formula  space group  case  method  remark  result
orthorhombic GeTa$_3$C$_3$Sn  Amm2, orthorhombic  -  r2SCAN  without LO-TO splitting  maximum zone-center phonon frequency (no LO-TO splitting) 642 cm^-1
trigonal NaTlS  P3m1, trigonal  -  MACE-MPA-0 (machine-learned potential)  without LO-TO splitting  maximum zone-center phonon frequency (no LO-TO splitting) 199 cm^-1
monoclinic NaSr$_2$AcTe$_2$Se$_2$  P2/m, monoclinic  uniaxial [010] strain of +1%  DD-r2SCANH  -  calculated E$_g$ (direct) 2.693 eV
cubic Ca$_2$PtPd  Fm$\bar{3}$m, cubic  -  r2SCAN  -  lowest q = 0 optical phonon frequency ν$_{opt}$ (minus sign if imaginary) 68.98 cm^-1